formula; system; functional; remark; result
gaseous Ru(dmbd)(CO)3⁻; doublet, rearranged, anion of: tricarbonyl(2,3-dimethylbutadiene)ruthenium; ωB97X-D3(BJ); -; "charge on the Ru atom from Hirshfeld population analysis (HPA) 0.22 e; Hirshfeld Nα − Nβ for the Ru atom 0.54"
gaseous Ru(CO)3(py); name: tricarbonyl(pyridine)ruthenium; ωB97X-D3(BJ); -; "charge on the Ru atom from Hirshfeld population analysis (HPA) 0.12 e; lowest sum of C and O Hirshfeld charges within one carbonyl ligand -0.13 e; maximum Hirshfeld partial charge among the CO ligands -0.10 e; Hirshfeld charge on the pyridine ligand 0.24 e"
gaseous RuCp⁻; quintet, anion of: (cyclopentadienyl)ruthenium; ωB97X-D3(BJ); a ground state's spin is unsure; "charge on the Ru atom from Hirshfeld population analysis (HPA) -0.36 e; Hirshfeld charge on the Cp ligand -0.64 e; Hirshfeld Nα − Nβ for the Ru atom 3.64; Hirshfeld spin density on the cyclopentadienyl ligand 0.36"
gaseous RuCl(NH2)⁻; quartet, anion of: amidochlororuthenium; ωB97X-D3(BJ); -; "charge on the Ru atom from Hirshfeld population analysis (HPA) -0.10 e; charge on the Cl atom from Hirshfeld population analysis (HPA) -0.50 e; amido ligand charge (Hirshfeld) -0.40 e; Hirshfeld Nα − Nβ for the Ru atom 2.73; Hirshfeld Nα − Nβ for the Cl atom 0.12; Hirshfeld Nα − Nβ for the amido ligand 0.15"
gaseous Ru(PH3)⁻; doublet, anion of: (phosphine)ruthenium; ωB97X-D3(BJ); a ground state's spin is unsure; "charge on the Ru atom from Hirshfeld population analysis (HPA) -0.72 e; phosphine ligand charge (Hirshfeld) -0.28 e; Hirshfeld Nα − Nβ for the Ru atom 0.99; spin population on the PH3 fragment from Hirshfeld analysis 0.01"
gaseous Ru(dmbd)⁺; doublet, cation of: (2,3-dimethylbutadiene)ruthenium; ωB97X-D3(BJ); -; "charge on the Ru atom from Hirshfeld population analysis (HPA) 0.65 e; Hirshfeld charge on the 2,3-dimethylbutadiene ligand 0.35 e; Hirshfeld Nα − Nβ for the Ru atom 1.03; Hirshfeld spin population on the 2,3-dimethylbutadiene ligand -0.03"
gaseous RuO2I; name: iododioxoruthenium; ωB97X-D3(BJ); -; "charge on the Ru atom from Hirshfeld population analysis (HPA) 0.61 e; Hirshfeld charge on each O atom -0.28 e; charge on the I atom from Hirshfeld population analysis (HPA) -0.06 e; Hirshfeld Nα − Nβ for the Ru atom 0.60; Hirshfeld ρs per O atom 0.09; Hirshfeld Nα − Nβ for the I atom 0.22"
gaseous Ru(CO)3(PF3); name: tricarbonyl(trifluorophosphine)ruthenium; ωB97X-D3(BJ); -; "charge on the Ru atom from Hirshfeld population analysis (HPA) 0.12 e; lowest sum of C and O Hirshfeld charges within one carbonyl ligand -0.08 e; maximum Hirshfeld partial charge among the CO ligands -0.01 e; Hirshfeld charge on the PF3 ligand -0.03 e"
gaseous Ru(NMe2)3; name: tris(dimethylamido)ruthenium; ωB97X-D3(BJ); -; "charge on the Ru atom from Hirshfeld population analysis (HPA) 0.46 e; Hirshfeld group charge per coordinated dimethylamide -0.15 e; Hirshfeld Nα − Nβ for the Ru atom 0.90; Hirshfeld spin population of each N(CH₃)₂ group 0.04"
gaseous Ru(CO)3(tBu-dad); name: tricarbonyl(1,4-di-tert-butyl-1,4-diazabutadiene)ruthenium; ωB97X-D3(BJ); -; "charge on the Ru atom from Hirshfeld population analysis (HPA) 0.28 e; sum of the C and O Hirshfeld charges in each carbonyl ligand -0.08 e; Hirshfeld charge on the 1,4-di-tert-butyl-1,4-diazabutadiene ligand -0.07 e"
gaseous RuF2Cl2; name: dichlorodifluororuthenium; ωB97X-D3(BJ); a ground state's spin is unsure; "charge on the Ru atom from Hirshfeld population analysis (HPA) 0.73 e; Hirshfeld charge on each F atom -0.25 e; Hirshfeld charge on each Cl atom -0.11 e; Hirshfeld Nα − Nβ for the Ru atom 1.52; Hirshfeld ρs per F atom 0.18; Hirshfeld ρs per Cl atom 0.06"
gaseous RuCpEt⁺; doublet, cation of: (cyclopentadienyl)(ethyl)ruthenium; ωB97X-D3(BJ); -; "charge on the Ru atom from Hirshfeld population analysis (HPA) 0.53 e; Hirshfeld charge on the Cp ligand 0.32 e; total Hirshfeld charge of the C₂H₅ ligand 0.15 e; Hirshfeld Nα − Nβ for the Ru atom 0.79; Hirshfeld spin density on the cyclopentadienyl ligand 0.11; Hirshfeld spin on the Et ligand 0.10"
gaseous Ru(Me-amd)2(CO)2; name: dicarbonylbis(N,N'-dimethylacetamidinato)ruthenium; ωB97X-D3(BJ); -; "charge on the Ru atom from Hirshfeld population analysis (HPA) 0.42 e; Hirshfeld charge on each N,N'-dimethylacetamidinato ligand -0.15 e; sum of the C and O Hirshfeld charges in each carbonyl ligand -0.06 e"
gaseous Ru(Me-amd)2(CO); name: carbonylbis(N,N'-dimethylacetamidinato)ruthenium; ωB97X-D3(BJ); -; "charge on the Ru atom from Hirshfeld population analysis (HPA) 0.47 e; Hirshfeld charge on each N,N'-dimethylacetamidinato ligand -0.16 e; sum of Hirshfeld atomic charges over the CO ligand -0.14 e"
gaseous RuHF2⁻; triplet, anion of: difluorohydridoruthenium; ωB97X-D3(BJ); -; "charge on the Ru atom from Hirshfeld population analysis (HPA) 0.02 e; charge on the H atom from Hirshfeld population analysis (HPA) -0.15 e; Hirshfeld charge on each F atom -0.43 e; Hirshfeld Nα − Nβ for the Ru atom 1.79; Hirshfeld Nα − Nβ for the H atom -0.01; Hirshfeld ρs per F atom 0.11"
gaseous RuCp(dmpd); name: (cyclopentadienyl)(2,4-dimethylpentadienyl)ruthenium; ωB97X-D3(BJ); -; "charge on the Ru atom from Hirshfeld population analysis (HPA) 0.34 e; Hirshfeld charge on the Cp ligand -0.11 e; Hirshfeld charge on the 2,4-dimethylpentadienyl ligand -0.23 e"
gaseous RuH2⁺; quartet, rearranged, cation of: ruthenium dihydride; ωB97X-D3(BJ); -; "charge on the Ru atom from Hirshfeld population analysis (HPA) 0.86 e; Hirshfeld charge on each H atom 0.07 e; Hirshfeld Nα − Nβ for the Ru atom 2.95; Hirshfeld ρs per H atom 0.02"
gaseous RuO2⁺; doublet, cation of: ruthenium dioxide; ωB97X-D3(BJ); -; "charge on the Ru atom from Hirshfeld population analysis (HPA) 1.23 e; Hirshfeld charge on each O atom -0.12 e; Hirshfeld Nα − Nβ for the Ru atom 0.69; Hirshfeld ρs per O atom 0.15"
gaseous RuO(OH)⁻; singlet, anion of: hydroxooxoruthenium; ωB97X-D3(BJ); a ground state's spin is unsure; "charge on the Ru atom from Hirshfeld population analysis (HPA) -0.20 e; partial charge (Hirshfeld) of the lone O on central Ru -0.47 e; hydroxo ligand Hirshfeld charge q(OH) -0.34 e"
gaseous RuO3F2; name: difluorotrioxoruthenium; ωB97X-D3(BJ); -; "charge on the Ru atom from Hirshfeld population analysis (HPA) 1.04 e; least positive oxygen partial atomic charge (Hirshfeld) -0.16 e; maximum Hirshfeld atomic charge q_max(O) -0.15 e; Hirshfeld charge on each F atom -0.28 e"
gaseous Ru(EtCp)Et(CO)2; name: dicarbonyl(ethyl)(ethylcyclopentadienyl)ruthenium; ωB97X-D3(BJ); -; "charge on the Ru atom from Hirshfeld population analysis (HPA) 0.33 e; Hirshfeld charge on the EtCp ligand -0.01 e; total Hirshfeld charge of the C₂H₅ ligand -0.18 e; sum of the C and O Hirshfeld charges in each carbonyl ligand -0.07 e"
gaseous Ru(OH)4⁻; quartet, anion of: tetrahydroxoruthenium; ωB97X-D3(BJ); -; "charge on the Ru atom from Hirshfeld population analysis (HPA) 0.44 e; Hirshfeld q(OH) per ligand -0.36 e; Hirshfeld Nα − Nβ for the Ru atom 2.45; ρ_spin per OH ligand (Hirshfeld) 0.14"
gaseous RuCl3(OH)⁻; quartet, anion of: trichloro(hydroxo)ruthenium; ωB97X-D3(BJ); -; "charge on the Ru atom from Hirshfeld population analysis (HPA) 0.40 e; least positive chlorine partial atomic charge (Hirshfeld) -0.38 e; maximum Hirshfeld atomic charge q_max(Cl) -0.35 e; hydroxo ligand Hirshfeld charge q(OH) -0.29 e; Hirshfeld Nα − Nβ for the Ru atom 2.43; minimum Hirshfeld atomic spin population ρs(Cl) 0.09"
gaseous RuCl(NH2); name: amidochlororuthenium; ωB97X-D3(BJ); -; "charge on the Ru atom from Hirshfeld population analysis (HPA) 0.51 e; charge on the Cl atom from Hirshfeld population analysis (HPA) -0.33 e; amido ligand charge (Hirshfeld) -0.18 e; Hirshfeld Nα − Nβ for the Ru atom 3.44; Hirshfeld Nα − Nβ for the Cl atom 0.21; Hirshfeld Nα − Nβ for the amido ligand 0.35"
gaseous Ru(CO)4(N2)⁻; doublet, in loosely held pieces, anion of: tetracarbonyl(dinitrogen)ruthenium; ωB97X-D3(BJ); -; "charge on the Ru atom from Hirshfeld population analysis (HPA) 0.07 e; Hirshfeld Nα − Nβ for the Ru atom 0.54"
gaseous RuO3; name: ruthenium trioxide; ωB97X-D3(BJ); -; "charge on the Ru atom from Hirshfeld population analysis (HPA) 0.79 e; Hirshfeld charge on each O atom -0.26 e"
gaseous Ru(allyl)Cl(CO)2; name: (allyl)dicarbonylchlororuthenium; ωB97X-D3(BJ); -; "charge on the Ru atom from Hirshfeld population analysis (HPA) 0.35 e; Hirshfeld charge of the allyl group 0.03 e; charge on the Cl atom from Hirshfeld population analysis (HPA) -0.35 e; lowest sum of C and O Hirshfeld charges within one carbonyl ligand -0.04 e; maximum Hirshfeld partial charge among the CO ligands 0.01 e"
gaseous Ru(acac)(CO)2⁺; singlet, cation of: (acetylacetonato)dicarbonylruthenium; ωB97X-D3(BJ); -; "charge on the Ru atom from Hirshfeld population analysis (HPA) 0.62 e; acac ligand charge (Hirshfeld) 0.13 e; sum of the C and O Hirshfeld charges in each carbonyl ligand 0.12 e"
gaseous RuCpH(CO)⁻; doublet, anion of: carbonyl(cyclopentadienyl)hydridoruthenium; ωB97X-D3(BJ); -; "charge on the Ru atom from Hirshfeld population analysis (HPA) 0.09 e; Hirshfeld charge on the Cp ligand -0.51 e; partial charge (Hirshfeld) of the lone H on central Ru -0.18 e; sum of Hirshfeld atomic charges over the CO ligand -0.39 e; Hirshfeld Nα − Nβ for the Ru atom 0.79; Hirshfeld spin density on the cyclopentadienyl ligand 0.11"
gaseous Ru(CO)3(thf); name: tricarbonyl(tetrahydrofuran)ruthenium; ωB97X-D3(BJ); -; "charge on the Ru atom from Hirshfeld population analysis (HPA) 0.13 e; lowest sum of C and O Hirshfeld charges within one carbonyl ligand -0.13 e; maximum Hirshfeld partial charge among the CO ligands -0.11 e; Hirshfeld charge on the tetrahydrofuran ligand 0.23 e"
gaseous Ru(allyl)Br(CO)3⁻; doublet, rearranged, anion of: (allyl)bromotricarbonylruthenium; ωB97X-D3(BJ); -; "charge on the Ru atom from Hirshfeld population analysis (HPA) 0.25 e; charge on the Br atom from Hirshfeld population analysis (HPA) -0.42 e; Hirshfeld Nα − Nβ for the Ru atom 0.56; Hirshfeld Nα − Nβ for the Br atom 0.06"
gaseous Ru(C6H6); name: (benzene)ruthenium; ωB97X-D3(BJ); -; "charge on the Ru atom from Hirshfeld population analysis (HPA) 0.19 e; Hirshfeld charge on the benzene ligand -0.19 e; Hirshfeld Nα − Nβ for the Ru atom 1.89; Hirshfeld spin population on the benzene ligand 0.11"